First-principles data

| Crystal | Case | Functional | Remark | Result |
|---|---|---|---|---|
| the reaction CH3CH(CH)NC(CH3)NCH(CH3)CH3* → CH3CH(CH3)NC(CH3)N* + CH3CHCH* on Al/Co-terminated CoAl(110) | - | optB88-vdW//rev-vdW-DF2 | the same calculation in rev-vdW-DF2 missed its lab check; the program warned about an electronic state | transition-state energy relative to the adsorbed reactant 0.83 eV |
| TiNI2* → TiI2* + N* on TiN(100) (N/Ti-terminated) | - | RPBE//rev-vdW-DF2 | a much lower path may exist | transition-state energy relative to the adsorbed reactant 3.51 eV |
| dissociation step *cyclo[CH2CH2CHCHCH] → *CpH + *H on the (110) surface of RhAl (Al/Rh-terminated) | - | rev-vdW-DF2 | this method missed its lab check | transition-state energy relative to the adsorbed reactant 0.74 eV |
| the reaction Al(N(CH3)2)2* → Al(N(CH3)2)* + N(CH3)2* on Al-terminated Al3Ti(110) | - | r²SCAN+rVV10//rev-vdW-DF2 | the same calculation in rev-vdW-DF2 missed its lab check | transition-state energy relative to the adsorbed reactant 1.28 eV |
| CH3CH2CH2C* → CH3CH2CHC* + H* on Al/Sc-terminated Al3Sc(111) | - | r²SCAN+rVV10//rev-vdW-DF2 | the same calculation in rev-vdW-DF2 missed its lab check | transition-state energy relative to the adsorbed reactant 0.56 eV |
| dissociation of adsorbed CH3CHCHC into adsorbed CH2CHCHC and H on Ru(10-11) | - | r²SCAN+rVV10//rev-vdW-DF2 | the same calculation in rev-vdW-DF2 missed its lab check | transition-state energy relative to the adsorbed reactant 0.28 eV |
| the reaction HCOO* → HCO* + O* on Rh(111) | - | optB88-vdW//rev-vdW-DF2 | the same calculation in rev-vdW-DF2 missed its lab check | transition-state energy relative to the adsorbed reactant 1.21 eV |
| CH3CH2CH3* → CH3CHCH3* + H* on the Si-terminated C54-TiSi2(111) surface | - | rev-vdW-DF2 | this method missed its lab check | transition-state energy relative to the adsorbed reactant 1.44 eV; transition-state energy relative to the gas-phase reactant 1.15 eV |
| PH3* → PH2* + H* on Al/Ni-terminated NiAl(110) | - | RPBE//rev-vdW-DF2 | - | transition-state energy relative to the adsorbed reactant 0.39 eV; transition-state energy relative to the gas-phase reactant -0.06 eV |
| dissociation of adsorbed CH3C(C)CH2 into adsorbed CH3C(C)CH and H on Ni(111) | - | RPBE//rev-vdW-DF2 | - | transition-state energy relative to the adsorbed reactant 0.56 eV |
| the reaction SiClI2* → SiClI* + I* on Mo/Si-terminated tetragonal MoSi2(110) | - | r²SCAN+rVV10//rev-vdW-DF2 | the same calculation in rev-vdW-DF2 missed its lab check; further bonds break past the saddle; the top lies below the separated reactants or products | transition-state energy relative to the adsorbed reactant 0.15 eV |
| H scission step BHOC(CF3)(CHC(CF3)(O))* → BOC(CF3)(CHC(CF3)(O))* + H* on the (111) facet of Cu | - | optB88-vdW//rev-vdW-DF2 | the same calculation in rev-vdW-DF2 missed its lab check | transition-state energy relative to the adsorbed reactant 0.57 eV |
| reaction Ru(acac)2* → Ru(acac)* + acac* on Al-terminated RuAl(100) | acac: acetylacetonate | optB88-vdW//rev-vdW-DF2 | the same calculation in rev-vdW-DF2 missed its lab check | transition-state energy relative to the adsorbed reactant 0.88 eV |
| the reaction SiHN(C(CH3)(NCH(CH3)2))(CH(CH3)2)* → SiN(C(CH3)(NCH(CH3)2))(CH(CH3)2)* + H* on Co/Si-terminated CoSi2(110) | - | r²SCAN+rVV10//rev-vdW-DF2 | the same calculation in rev-vdW-DF2 missed its lab check; the saddle has no imaginary mode on a rigid slab; the surface itself rearranges | transition-state energy relative to the adsorbed reactant 0.83 eV |
| the reaction CH3O* → HCHO* + H* on Sc/Si-terminated ScSi(010) (axes c < a < b) | - | r²SCAN+rVV10//rev-vdW-DF2 | the same calculation in rev-vdW-DF2 missed its lab check | transition-state energy relative to the adsorbed reactant 1.33 eV |
| dissociation step CCCC(ad) → CCC(ad) + C(ad) on δ-Ni2Si(100) with nickel termination (unit cell with b < a < c) | - | r²SCAN+rVV10//rev-vdW-DF2 | the same calculation in rev-vdW-DF2 missed its lab check | transition-state energy relative to the adsorbed reactant 2.01 eV |
| elementary step SiH2I2* → SiH2I* + I* on the Si-terminated (011) surface of PtSi (axes b < a < c) | - | optB88-vdW//rev-vdW-DF2 | the same calculation in rev-vdW-DF2 missed its lab check | transition-state energy relative to the adsorbed reactant 0.15 eV; transition-state energy relative to the gas-phase reactant -0.52 eV |
| the reaction Al(CH2CHCH2)(CH3)* → Al(CH3)* + CH2CHCH2* on Al/Ir-terminated IrAl(110) | - | RPBE//rev-vdW-DF2 | - | transition-state energy relative to the adsorbed reactant 0.29 eV |
| reaction Mo(acac)* → Mo* + acac* on Mo(111) | acac: acetylacetonate | rev-vdW-DF2 | this method missed its lab check; the barrier may be too low, as DFT didn't follow the whole path; an earlier saddle may be higher; the saddle is mainly another motion than the bond's breaking | transition-state energy relative to the adsorbed reactant 0.95 eV |
| cyclo[CH(SiH2)CHCHCHCH](a) → cyclo[CH(SiH)CHCHCHCH](a) + H(a) step on a NbSi2(10-12) slab with Si termination | - | optB88-vdW//rev-vdW-DF2 | the same calculation in rev-vdW-DF2 missed its lab check | transition-state energy relative to the adsorbed reactant 0.84 eV |
| surface reaction Al(CH3)F_ads → AlF_ads + CH3_ads on Al3Ta(110), Al termination | - | RPBE//rev-vdW-DF2 | the saddle has no imaginary mode on a rigid slab | transition-state energy relative to the adsorbed reactant 0.80 eV |
| reaction TaNI* → TaN* + I* on N-terminated ε-TaN(10-11) | - | optB88-vdW//rev-vdW-DF2 | the same calculation in rev-vdW-DF2 missed its lab check | transition-state energy relative to the adsorbed reactant 0.15 eV |
| reaction CH2NH2* → CH2NH* + H* on Si-terminated ZrSi2(021) (axes c < a < b) | - | optB88-vdW//rev-vdW-DF2 | the same calculation in rev-vdW-DF2 missed its lab check | transition-state energy relative to the adsorbed reactant 1.32 eV |
| dissociation of adsorbed SiClCH3 to adsorbed CH3 and SiCl on Si-terminated TiSi(210) (lattice constants b < c < a) | - | RPBE//rev-vdW-DF2 | - | transition-state energy relative to the adsorbed reactant 1.47 eV |
| surface reaction Al(C2H5)Cl* → Al(C2H5)* + Cl* on the Al-terminated γ-TiAl(110) surface | - | r²SCAN+rVV10//rev-vdW-DF2 | the same calculation in rev-vdW-DF2 missed its lab check; the slab's lower magnetic state isn't used | transition-state energy relative to the adsorbed reactant 0.20 eV |
| the reaction WH2Cp2* → WHCp2* + H* on W(110) | - | optB88-vdW//rev-vdW-DF2 | the same calculation in rev-vdW-DF2 missed its lab check; the barrier may be far too high, as the path may not begin at the reactant's lowest pose; it probably has a faster way to split | transition-state energy relative to the adsorbed reactant 0.59 eV; transition-state energy relative to the gas-phase reactant -4.21 eV |
| CH3CH2CH2C* → CH3CH2CHC* + H* on Ni/Si-terminated NiSi(111) | - | rev-vdW-DF2 | this method missed its lab check | transition-state energy relative to the adsorbed reactant 0.72 eV |
| MoO2(NH)* dissociation to MoO2* + NH* on β-Mo2N(001) (Mo/N termination) | - | optB88-vdW//rev-vdW-DF2 | the same calculation in rev-vdW-DF2 missed its lab check | transition-state energy relative to the adsorbed reactant 0.90 eV |
| the reaction SiCl2* → SiCl* + Cl* on Ir(111) | - | optB88-vdW//rev-vdW-DF2 | the same calculation in rev-vdW-DF2 missed its lab check | transition-state energy relative to the adsorbed reactant 0.20 eV; transition-state energy relative to the gas-phase reactant -3.24 eV |
| decomposition CH3I* → CH3* + I* over MnP-structured RhSi (011), Si termination, axes b < a < c | - | RPBE//rev-vdW-DF2 | - | transition-state energy relative to the adsorbed reactant 0.67 eV; transition-state energy relative to the gas-phase reactant 0.65 eV |
| reaction cod* → cyclo[CCH2CH2CHCHCH2CH2CH]* + H* on Al-terminated θ-CuAl2(001) | cod: 1,5-cyclooctadiene | r²SCAN+rVV10//rev-vdW-DF2 | the same calculation in rev-vdW-DF2 missed its lab check | transition-state energy relative to the adsorbed reactant 1.35 eV; transition-state energy relative to the gas-phase reactant -0.12 eV |